TM predicts that SnZn (C2/m) has an average DOS within approximately ±0.2 eV of the Fermi level of 0.380 states/eV per atom. SCAN gives Ag₂HfIn (Fm3̄m) an average DOS within approximately ±0.2 eV of the Fermi level of 0.326 states/eV per atom and an avg. Fermi velocity vF of 7.632 10⁵ m/s. r²SCAN+SOC gives Cu₂GaTi (P4/mmm) an average DOS within approximately ±0.2 eV of the Fermi level of 0.932 states/eV per atom, an avg. Fermi velocity vF of 3.369 10⁵ m/s and an energy relative to the Fm3̄m phase of 104.1 meV/atom. hybrid DFT (HSE06) gives Te₃Y₄ (R3̄m) an average DOS within approximately ±0.2 eV of the Fermi level of 0.488 states/eV per atom. DFT (r2SCAN) predicts that Ca2RuIrGaSi (Pmm2) has an average DOS within approximately ±0.2 eV of the Fermi level of 0.269 states/eV per atom. hybrid DFT (HSE06) gives Ti2NiAl3 (R-3m) an average DOS within approximately ±0.2 eV of the Fermi level of 0.603 states/eV per atom, an arithmetic mean of the Voigt and Reuss shear moduli of 103.0 GPa, a Young's modulus (Voigt–Reuss–Hill average) of 247.8 GPa, a C11 of 272.0 GPa, a C12 of 52.45 GPa and a C13 of 77.66 GPa. rVV10 gives SW₂ (P4/nmm) an average DOS within approximately ±0.2 eV of the Fermi level of 0.589 states/eV per atom. DFT (PBEsol) gives Al₃Sc₂Zn (R3̄m) (+1.5% biaxial strain parallel to (0001), zero out-of-plane strain) an average DOS within approximately ±0.2 eV of the Fermi level of 0.737 states/eV per atom, an E_strained − E_unstrained of 5.529 meV/atom and an avg. in-plane stress (+ = tension) of 3.249 GPa. LAK predicts that CGa₂Ti₆ (P4/mmm) (uniaxial strain ∥ [001]: +2%, transverse dimensions constant) has an average DOS within approximately ±0.2 eV of the Fermi level of 0.943 states/eV per atom. LDA (VWN) gives Al₂InIr₃ (P4/mmm) an average DOS within approximately ±0.2 eV of the Fermi level of 0.289 states/eV per atom. hybrid DFT (HSE06) gives Al₄Ge₂Sc₃ (P6̄2m) (same cell size and shape as Y₃Al₄Ge₂) an average DOS within approximately ±0.2 eV of the Fermi level of 0.489 states/eV per atom. PBEsol+SOC predicts that FeIrMnSn (Pmmm) has an average DOS within approximately ±0.2 eV of the Fermi level of 0.887 states/eV per atom, a maximum atom-resolved spin moment of 3.101 μB and a highest atom-resolved orbital moment mL in absolute value of 0.089 μB.